crystal  system  theory  HOMO energy relative to the vacuum level on the atom's side [eV]  LUMO energy relative to the vacuum level on the atom's side [eV]
single Fe atom on free-standing monolayer 1H-MoS2 with a V_MoS6 vacancy complex (one Mo and its six S neighbours missing)  adatom at its adsorption site, supercell with 74 sheet atoms  r2SCAN+rVV10  -5.84  -5.68